Calculated properties

We ran PET-OMat-S+D3(BJ) (machine-learned potential) on monoclinic Sb2SSeTe (C2/m, #12) and found that its E_f is -0.26 eV/atom. When NaAc2OsSe6 (Fm-3m) is calculated with PET-OMat-S (machine-learned potential), the E_f is -0.88 eV/atom.